DFT results

Crystal, Case, Theory, Remark, Magnetic moment of the Mn impurity [Bohr magnetons]
Mn at the Σ5 [001] symmetric tilt grain boundary with (310) boundary plane in fcc Cu, "substituting for Cu, 1.24 solute atoms per nm²", LDA, -, 3.77
Mn substituting for Cu at the (101)[010] symmetric tilt grain boundary in θ-CuAl2, 4.34 solute atoms per nm², PBEsol, a lower structure of the clean boundary exists; the solute's site lies off the boundary plane; the functionals differ on the solute's moment, 1.53
Mn at the Σ3 (112)[1-10] symmetric tilt grain boundary (coherent twin) in bcc Mo, "substituting for Mo, 8.22 solute atoms per nm²", PBEsol, the solute changed the boundary's structure, 2.31
Mn at the Σ7 (321)[-111] symmetric tilt grain boundary in fcc Ir, "substituting for Ir, 3.62 solute atoms per nm²", PBEsol, -, 2.76
hcp Ru (11-22)[1-100] symmetrical tilt grain boundary containing Mn, "substituting for Ru, 4.23 solute atoms per nm²", LDA, -, 1.86
Mn substituting for Al at the Σ5 (310)[001] symmetric tilt grain boundary in CsCl-type RuAl, 3.55 solute atoms per nm², PBEsol, -, 3.10